First-principles data

1. Li3GaAs2Mo2O14 (P-1, no. 2): PBE enthalpy of formation -1.81 eV/atom
2. RbSrI3 (Pnma): RPBE (remark: doubtful: it includes the strain energy of another functional's geometry) enthalpy of formation -1.63 eV/atom
3. NiCu7 (Cmmm): PET-OMat-S (machine-learned potential) enthalpy of formation 0.00 eV/atom
4. La2RuAlO6 (P4/mmm, no. 123): PBE (remark: doubtful: it includes the strain energy of another functional's geometry) enthalpy of formation -2.68 eV/atom